Computed values

| crystal | symmetry | method | magnetic moment [μ_B/atom] |
|---|---|---|---|
| berlinite (aluminium phosphate) | P3$_{1}$21 | r2SCAN+rVV10 | 0.00 |